[r2SCAN] CaAl2O4 (P21/m), (101) surface, ending in AlO over AlO3: offset of the empty surface band minimum below the bulk CBM = 0.81 eV, direction-averaged surface stress (tensile positive) = 3.1 N/m
[r2SCAN] triclinic Li2CuW2O8(2-10) (No. 2), O (out of CuO4) termination above LiO2, W, CuO3 (out of CuO4) and W: offset of the empty surface band minimum below the bulk CBM = 0.30 eV, direction-averaged surface stress (tensile positive) = 0.9 N/m
[r2SCAN] monoclinic RuAsTe(100) (No. 14), Te termination above Ru: offset of the empty surface band minimum below the bulk CBM = 0.72 eV, direction-averaged surface stress (tensile positive) = 1.3 N/m
[r2SCAN] LiYbO2 (I41/amd), (001) surface, ending in O over LiYb: offset of the empty surface band minimum below the bulk CBM = 0.15 eV, direction-averaged surface stress (tensile positive) = 1.3 N/m
[r2SCAN] monoclinic ordered AgBSe1.5S0.5(001) (No. 5), half a plane of S termination above B: offset of the empty surface band minimum below the bulk CBM = 0.58 eV, direction-averaged surface stress (tensile positive) = 0.8 N/m
[r2SCAN] monoclinic Cs3PuO4(OH)2·3H2O(100) (No. 15), half a plane of CsO termination above H: offset of the empty surface band minimum below the bulk CBM = 0.11 eV, direction-averaged surface stress (tensile positive) = 0.3 N/m
[r²SCAN+rVV10] C28H28CuN14 (P-1), (111) surface, ending in H over N (out of C2HN2), C, H (out of CH), C, HN2, C (out of CH), CHN, H, H, H, C2HN (out of C2HN2), CH, CH3 and C2H2: offset of the empty surface band minimum below the bulk CBM = 0.38 eV, direction-averaged surface stress (tensile positive) = 0.1 N/m
[r²SCAN+rVV10] monoclinic SbAsO4(011) (No. 11), Sb termination above O and 2 O: offset of the empty surface band minimum below the bulk CBM = 0.26 eV, direction-averaged surface stress (tensile positive) = -0.3 N/m
[r2SCAN] tetragonal ordered BeTe0.6Se0.4(001) (No. 119), half a plane of Be termination above Se, Be and Te: offset of the empty surface band minimum below the bulk CBM = 0.17 eV, direction-averaged surface stress (tensile positive) = -0.9 N/m
[r2SCAN] Sr3Lu2O6 (I4/mmm), (101) surface, ending in O over Lu: offset of the empty surface band minimum below the bulk CBM = 0.23 eV, direction-averaged surface stress (tensile positive) = 0.6 N/m
[r2SCAN] orthorhombic BaBiO2Cl(101) (No. 63), O termination above BaBiCl: offset of the empty surface band minimum below the bulk CBM = 0.52 eV, direction-averaged surface stress (tensile positive) = 0.4 N/m
[r2SCAN] orthorhombic SrCaZnAsP(010) (No. 36), Sr termination above As: offset of the empty surface band minimum below the bulk CBM = 0.10 eV, direction-averaged surface stress (tensile positive) = 0.5 N/m
[r2SCAN] trigonal SrMg2N2(0001) (No. 164), Mg termination above N: offset of the empty surface band minimum below the bulk CBM = 0.88 eV, direction-averaged surface stress (tensile positive) = 3.2 N/m
[r2SCAN] K2NiF4-type Ca2SiO4 (I4/mmm), (110) surface, ending in half a plane of O over Ca2SiO2: offset of the empty surface band minimum below the bulk CBM = 0.51 eV, direction-averaged surface stress (tensile positive) = 0.1 N/m
[r²SCAN+U] monoclinic Ni2Te3O8(001) (No. 15), O termination above Te: offset of the empty surface band minimum below the bulk CBM = 0.42 eV, direction-averaged surface stress (tensile positive) = 0.2 N/m
[r2SCAN] trigonal BiScV2O8(11-20) (No. 164), 2 O termination above BiScV2O4: offset of the empty surface band minimum below the bulk CBM = 0.19 eV, direction-averaged surface stress (tensile positive) = 0.3 N/m
[r²SCAN+rVV10] tetragonal RbGdTe4(101) (No. 125), Te termination above Te and RbGd: offset of the empty surface band minimum below the bulk CBM = 0.29 eV, direction-averaged surface stress (tensile positive) = 0.0 N/m
[r2SCAN] orthorhombic YAlO3(100) (No. 63), 2 O termination above Y: offset of the empty surface band minimum below the bulk CBM = 0.44 eV, direction-averaged surface stress (tensile positive) = 1.0 N/m
[r2SCAN] orthorhombic ZnBeS2(010) (No. 33), S termination above ZnBe: offset of the empty surface band minimum below the bulk CBM = 0.12 eV, direction-averaged surface stress (tensile positive) = 0.2 N/m
[r2SCAN] tetragonal BaCuSi2O6(001) (No. 139), half a plane of Ba termination above CuO4: offset of the empty surface band minimum below the bulk CBM = 0.15 eV, direction-averaged surface stress (tensile positive) = -0.7 N/m
[r2SCAN] rhombohedral Nb2O3(01-12) (No. 148), NbO (out of NbO2) termination above O (out of NbO2) and NbO: offset of the empty surface band minimum below the bulk CBM = 0.16 eV, direction-averaged surface stress (tensile positive) = 0.2 N/m
[r²SCAN+rVV10] chalcopyrite MgGeSb2(001), half a plane of Sb termination above MgGe: offset of the empty surface band minimum below the bulk CBM = 0.24 eV, direction-averaged surface stress (tensile positive) = 0.8 N/m
[r2SCAN] tetragonal Ag2Cu2O3(112) (No. 141), half a plane of AgCuO2 termination above AgCuO: offset of the empty surface band minimum below the bulk CBM = 0.29 eV, direction-averaged surface stress (tensile positive) = 0.7 N/m
[r2SCAN] monoclinic Cu2CdSiTe2S2(001) (No. 5), half a plane of Cd termination above Te: offset of the empty surface band minimum below the bulk CBM = 0.15 eV, direction-averaged surface stress (tensile positive) = 1.2 N/m